Simulation summary

NdCu9Sn4 in #140 / DFT (r2SCAN) / unscreened plasma frequency: 2.69 eV / root mean square (RMS) electron velocity on the Fermi surface: 4.58 ×10⁵ m/s / product of electrical resistivity ρ and carrier mean free path λ: 34.9 ×10⁻¹⁶ Ω m² / smallest principal plasma frequency: 2.58 eV / plasma frequency along the direction where it is highest: 2.89 eV / ρ$_{0λ}$ along the best axis: 29.8 ×10⁻¹⁶ Ω m²
Ni3PtGa4 in R3 / DFT (r2SCAN) / unscreened plasma frequency: 3.10 eV / root mean square (RMS) electron velocity on the Fermi surface: 4.06 ×10⁵ m/s / product of electrical resistivity ρ and carrier mean free path λ: 21.6 ×10⁻¹⁶ Ω m² / smallest principal plasma frequency: 3.08 eV / plasma frequency along the direction where it is highest: 3.14 eV / ρ$_{0λ}$ along the best axis: 21.2 ×10⁻¹⁶ Ω m²
ScZrAl$_4$ in #216 / DFT (r2SCAN) / unscreened plasma frequency: 2.77 eV / root mean square (RMS) electron velocity on the Fermi surface: 3.97 ×10⁵ m/s / product of electrical resistivity ρ and carrier mean free path λ: 25.6 ×10⁻¹⁶ Ω m²
CeRhSn in #189 / DFT (r2SCAN) / unscreened plasma frequency: 1.10 eV / root mean square (RMS) electron velocity on the Fermi surface: 0.77 ×10⁵ m/s / product of electrical resistivity ρ and carrier mean free path λ: 39.9 ×10⁻¹⁶ Ω m² / smallest principal plasma frequency: 0.99 eV / plasma frequency along the direction where it is highest: 1.29 eV / ρ$_{0λ}$ along the best axis: 30.3 ×10⁻¹⁶ Ω m²
BaPt$_2$P$_2$ in #139 / DFT (r2SCAN) / unscreened plasma frequency: 4.86 eV / root mean square (RMS) electron velocity on the Fermi surface: 6.22 ×10⁵ m/s / product of electrical resistivity ρ and carrier mean free path λ: 15.0 ×10⁻¹⁶ Ω m² / smallest principal plasma frequency: 3.87 eV / plasma frequency along the direction where it is highest: 5.29 eV / ρ$_{0λ}$ along the best axis: 13.7 ×10⁻¹⁶ Ω m²
Pt2SnSb in Pmma / DFT (r2SCAN) / unscreened plasma frequency: 6.09 eV / root mean square (RMS) electron velocity on the Fermi surface: 8.43 ×10⁵ m/s / product of electrical resistivity ρ and carrier mean free path λ: 11.8 ×10⁻¹⁶ Ω m² / smallest principal plasma frequency: 5.75 eV / plasma frequency along the direction where it is highest: 6.41 eV / ρ$_{0λ}$ along the best axis: 10.3 ×10⁻¹⁶ Ω m²
Ba$_2$Ir$_2$In$_3$ in #12 / DFT (r2SCAN) / unscreened plasma frequency: 2.79 eV / root mean square (RMS) electron velocity on the Fermi surface: 4.42 ×10⁵ m/s / product of electrical resistivity ρ and carrier mean free path λ: 29.6 ×10⁻¹⁶ Ω m² / smallest principal plasma frequency: 2.22 eV / plasma frequency along the direction where it is highest: 3.36 eV / ρ$_{0λ}$ along the best axis: 21.6 ×10⁻¹⁶ Ω m²
Zr$_3$Ru$_5$Si$_2$ in #127 / DFT (r2SCAN) / unscreened plasma frequency: 1.67 eV / root mean square (RMS) electron velocity on the Fermi surface: 3.23 ×10⁵ m/s / product of electrical resistivity ρ and carrier mean free path λ: 60.1 ×10⁻¹⁶ Ω m² / smallest principal plasma frequency: 1.34 eV / plasma frequency along the direction where it is highest: 2.20 eV / ρ$_{0λ}$ along the best axis: 35.3 ×10⁻¹⁶ Ω m²
Pd6InAs in P4/mmm / DFT (r2SCAN) / unscreened plasma frequency: 2.56 eV / root mean square (RMS) electron velocity on the Fermi surface: 3.81 ×10⁵ m/s / product of electrical resistivity ρ and carrier mean free path λ: 35.0 ×10⁻¹⁶ Ω m² / smallest principal plasma frequency: 2.51 eV / plasma frequency along the direction where it is highest: 2.59 eV / ρ$_{0λ}$ along the best axis: 34.1 ×10⁻¹⁶ Ω m²
La$_5$Y$_3$S$_8$ in #166 / DFT (r2SCAN) / unscreened plasma frequency: 5.14 eV / root mean square (RMS) electron velocity on the Fermi surface: 6.64 ×10⁵ m/s / product of electrical resistivity ρ and carrier mean free path λ: 13.4 ×10⁻¹⁶ Ω m² / smallest principal plasma frequency: 5.10 eV / plasma frequency along the direction where it is highest: 5.20 eV / ρ$_{0λ}$ along the best axis: 12.8 ×10⁻¹⁶ Ω m²
Y$_5$Ag in #12 / DFT (r2SCAN) / unscreened plasma frequency: 1.99 eV / root mean square (RMS) electron velocity on the Fermi surface: 2.22 ×10⁵ m/s / product of electrical resistivity ρ and carrier mean free path λ: 30.3 ×10⁻¹⁶ Ω m² / smallest principal plasma frequency: 1.74 eV / plasma frequency along the direction where it is highest: 2.34 eV / ρ$_{0λ}$ along the best axis: 23.4 ×10⁻¹⁶ Ω m²
Ni5GaAl4 in P4/mmm / DFT (r2SCAN) / unscreened plasma frequency: 6.77 eV / root mean square (RMS) electron velocity on the Fermi surface: 7.21 ×10⁵ m/s / product of electrical resistivity ρ and carrier mean free path λ: 7.94 ×10⁻¹⁶ Ω m² / smallest principal plasma frequency: 6.55 eV / plasma frequency along the direction where it is highest: 6.87 eV / ρ$_{0λ}$ along the best axis: 7.66 ×10⁻¹⁶ Ω m²
NpPuN$_3$ in #12 / DFT (r2SCAN) / unscreened plasma frequency: 0.88 eV / root mean square (RMS) electron velocity on the Fermi surface: 1.12 ×10⁵ m/s / product of electrical resistivity ρ and carrier mean free path λ: 77.0 ×10⁻¹⁶ Ω m² / smallest principal plasma frequency: 0.76 eV / plasma frequency along the direction where it is highest: 1.05 eV / ρ$_{0λ}$ along the best axis: 57.3 ×10⁻¹⁶ Ω m²
Ba$_2$Au$_3$Zn$_4$Sn in #115 / DFT (r2SCAN) / unscreened plasma frequency: 3.80 eV / root mean square (RMS) electron velocity on the Fermi surface: 5.08 ×10⁵ m/s / product of electrical resistivity ρ and carrier mean free path λ: 19.2 ×10⁻¹⁶ Ω m² / smallest principal plasma frequency: 2.34 eV / plasma frequency along the direction where it is highest: 4.35 eV / ρ$_{0λ}$ along the best axis: 14.8 ×10⁻¹⁶ Ω m²
La$_2$Mg$_{16}$Pd in #160 / DFT (r2SCAN) / unscreened plasma frequency: 2.71 eV / root mean square (RMS) electron velocity on the Fermi surface: 3.45 ×10⁵ m/s / product of electrical resistivity ρ and carrier mean free path λ: 25.5 ×10⁻¹⁶ Ω m² / smallest principal plasma frequency: 2.35 eV / plasma frequency along the direction where it is highest: 3.31 eV / ρ$_{0λ}$ along the best axis: 17.5 ×10⁻¹⁶ Ω m²
TiV$_2$Ga in #40 / DFT (r2SCAN) / unscreened plasma frequency: 1.77 eV / root mean square (RMS) electron velocity on the Fermi surface: 1.50 ×10⁵ m/s / product of electrical resistivity ρ and carrier mean free path λ: 25.6 ×10⁻¹⁶ Ω m² / smallest principal plasma frequency: 1.66 eV / plasma frequency along the direction where it is highest: 1.86 eV / ρ$_{0λ}$ along the best axis: 23.5 ×10⁻¹⁶ Ω m²
Sc$_2$Pt$_2$InGa$_3$ in #8 / DFT (r2SCAN) / unscreened plasma frequency: 4.08 eV / root mean square (RMS) electron velocity on the Fermi surface: 5.62 ×10⁵ m/s / product of electrical resistivity ρ and carrier mean free path λ: 17.7 ×10⁻¹⁶ Ω m² / smallest principal plasma frequency: 3.37 eV / plasma frequency along the direction where it is highest: 4.79 eV / ρ$_{0λ}$ along the best axis: 13.1 ×10⁻¹⁶ Ω m²
Y$_3$Pt$_4$Ga$_7$ in #12 / DFT (r2SCAN) / unscreened plasma frequency: 3.69 eV / root mean square (RMS) electron velocity on the Fermi surface: 4.72 ×10⁵ m/s / product of electrical resistivity ρ and carrier mean free path λ: 18.3 ×10⁻¹⁶ Ω m² / smallest principal plasma frequency: 2.61 eV / plasma frequency along the direction where it is highest: 4.92 eV / ρ$_{0λ}$ along the best axis: 10.7 ×10⁻¹⁶ Ω m²
Ta$_3$MoMn$_2$ in #123 / DFT (r2SCAN) / unscreened plasma frequency: 4.83 eV / root mean square (RMS) electron velocity on the Fermi surface: 4.84 ×10⁵ m/s / product of electrical resistivity ρ and carrier mean free path λ: 11.7 ×10⁻¹⁶ Ω m² / smallest principal plasma frequency: 3.94 eV / plasma frequency along the direction where it is highest: 5.21 eV / ρ$_{0λ}$ along the best axis: 10.4 ×10⁻¹⁶ Ω m²
HfTiCu in #123 / DFT (r2SCAN) / unscreened plasma frequency: 3.10 eV / root mean square (RMS) electron velocity on the Fermi surface: 3.44 ×10⁵ m/s / product of electrical resistivity ρ and carrier mean free path λ: 19.1 ×10⁻¹⁶ Ω m² / smallest principal plasma frequency: 2.39 eV / plasma frequency along the direction where it is highest: 3.40 eV / ρ$_{0λ}$ along the best axis: 15.6 ×10⁻¹⁶ Ω m²
BaCaZnIn in #216 / DFT (r2SCAN) / unscreened plasma frequency: 4.41 eV / root mean square (RMS) electron velocity on the Fermi surface: 5.56 ×10⁵ m/s / product of electrical resistivity ρ and carrier mean free path λ: 15.2 ×10⁻¹⁶ Ω m²
YPd3Al2 in P63/mmc / DFT (r2SCAN) / unscreened plasma frequency: 5.09 eV / root mean square (RMS) electron velocity on the Fermi surface: 6.82 ×10⁵ m/s / product of electrical resistivity ρ and carrier mean free path λ: 13.6 ×10⁻¹⁶ Ω m² / smallest principal plasma frequency: 4.11 eV / plasma frequency along the direction where it is highest: 5.52 eV / ρ$_{0λ}$ along the best axis: 12.0 ×10⁻¹⁶ Ω m²
ZrCuAu$_2$Zn$_2$ in #164 / DFT (r2SCAN) / unscreened plasma frequency: 4.64 eV / root mean square (RMS) electron velocity on the Fermi surface: 4.65 ×10⁵ m/s / product of electrical resistivity ρ and carrier mean free path λ: 12.1 ×10⁻¹⁶ Ω m² / smallest principal plasma frequency: 4.18 eV / plasma frequency along the direction where it is highest: 4.85 eV / ρ$_{0λ}$ along the best axis: 11.1 ×10⁻¹⁶ Ω m²
Au$_4$SnSb$_3$ in #221 / DFT (r2SCAN) / unscreened plasma frequency: 9.11 eV / root mean square (RMS) electron velocity on the Fermi surface: 13.2 ×10⁵ m/s / product of electrical resistivity ρ and carrier mean free path λ: 8.10 ×10⁻¹⁶ Ω m²